{"formula": "cubic NbCo4Zn intermetallic", "sg": "F-43m, No. 216", "xc": "r²SCAN", "mean atomic volume [Å3/atom]": 12.4}
{"formula": "orthorhombic hafnium niobium arsenide (HfNb2As)", "sg": "Cmcm, No. 63", "xc": "r²SCAN", "shortest Nb–As distance [Å]": 2.62, "shortest Hf–As distance [Å]": 2.79}